First-principles data

formula  space group  system  functional  result  lab value
Ba2MoO4  Immm  -  r²SCAN+U  density 6.52 g/cm^3; E_hull (compound itself excluded from the hull) 6 meV atom⁻¹; DOS at EF 0.11 per eV per atom  -
Ag2CaMg  Fm-3m  -  PBE  density 5.23 g/cm^3; cohesive energy 2.38 eV/atom; DOS at EF 0.49 per eV per atom  -
HfRh2Sc  Fm-3m  -  r2SCAN  density 10.54 g/cm^3; cohesive energy 6.31 eV/atom; DOS at EF 0.78 per eV per atom  -
Ge3MgO6  R-3  -  r2SCAN  density 4.72 g/cm^3; E_hull (compound itself excluded from the hull) 53 meV atom⁻¹; cohesive energy 4.98 eV/atom  -
AcRhTe  P213  -  r²SCAN+rVV10  density 9.17 g/cm^3; cohesive energy 5.21 eV/atom  -
Al3Ni4  R-3  -  r2SCAN  density 6.50 g/cm^3; E_hull (compound itself excluded from the hull) 20 meV atom⁻¹; cohesive energy 4.79 eV/atom; DOS at EF 0.54 per eV per atom  -
NaCl-type sodium iodide  -  -  PBE  density 3.57 g/cm^3; E_hull (compound itself excluded from the hull) -862 meV atom⁻¹; cohesive energy 2.48 eV/atom  density 3.67 g/cm³ (nominal density), cohesive energy 2.606 eV per atom
BPt5Rh2  P-6m2  -  r2SCAN  density 17.82 g/cm^3; E_hull (compound itself excluded from the hull) 17 meV atom⁻¹; cohesive energy 5.80 eV/atom; DOS at EF 1.33 per eV per atom  -
FeGeOsO6  P312  -  r²SCAN+U  density 7.45 g/cm^3  -
La2Cd3Cl12  P-3  no spin  r²SCAN+rVV10  density 4.21 g/cm^3; cohesive energy 3.67 eV/atom  -
NbBr4F  I4/m  -  r²SCAN+rVV10  density 4.28 g/cm^3; E_hull (compound itself excluded from the hull) 34 meV atom⁻¹; cohesive energy 3.71 eV/atom  -
caustic soda  Cmcm  -  r²SCAN+rVV10  density 2.39 g/cm^3; E_hull (compound itself excluded from the hull) -114 meV atom⁻¹; cohesive energy 3.58 eV/atom  density 2.03 g/cm³, cohesive energy 999.75 kJ/mol (enthalpy of atomisation at 298 K)
Ca2GePd3  R-3m  -  r2SCAN  density 6.99 g/cm^3; E_hull (compound itself excluded from the hull) -17 meV atom⁻¹; cohesive energy 4.20 eV/atom; DOS at EF 0.27 per eV per atom  -
AsKO6Te  Imma  -  r²SCAN+rVV10  density 4.86 g/cm^3; cohesive energy 4.06 eV/atom  -
LiS2Sb  Pnma  -  r2SCAN  density 3.57 g/cm^3; E_hull (compound itself excluded from the hull) -14 meV atom⁻¹; cohesive energy 3.30 eV/atom  -
Bi2Cd2KLi  Amm2  -  r2SCAN  density 6.02 g/cm^3; E_hull (compound itself excluded from the hull) 26 meV atom⁻¹; cohesive energy 1.89 eV/atom; DOS at EF 0.014 per eV per atom  -
KFeO2  Pnma  -  r²SCAN+U  density 3.21 g/cm^3  -
F6HfMg  P42/m  -  r2SCAN  density 6.02 g/cm^3; E_hull (compound itself excluded from the hull) 43 meV atom⁻¹; cohesive energy 5.63 eV/atom  -
Al2CoGa  P42/mnm  -  PBE  density 4.90 g/cm^3; E_hull (compound itself excluded from the hull) 9 meV atom⁻¹; cohesive energy 3.99 eV/atom; DOS at EF 0.23 per eV per atom  -
BaMo2O4  C2/m  -  r²SCAN+U  density 5.99 g/cm^3  -
NbRhSi  Pnma  -  r2SCAN  density 8.47 g/cm^3; E_hull (compound itself excluded from the hull) -150 meV atom⁻¹; cohesive energy 6.45 eV/atom; DOS at EF 0.19 per eV per atom  -
TiCoH4  I41/amd  -  r2SCAN  density 4.75 g/cm^3; E_hull (compound itself excluded from the hull) 111 meV atom⁻¹; cohesive energy 3.29 eV/atom; DOS at EF 0.19 per eV per atom  -
CrMn3Sb4  P2/m  -  r2SCAN  density 6.72 g/cm^3; E_hull (compound itself excluded from the hull) 3 meV atom⁻¹; cohesive energy 3.13 eV/atom; DOS at EF 0.38 per eV per atom  -
CoGeTa  Pnma  -  r2SCAN  density 12.56 g/cm^3; E_hull (compound itself excluded from the hull) -99 meV atom⁻¹; cohesive energy 5.88 eV/atom; DOS at EF 0.22 per eV per atom  -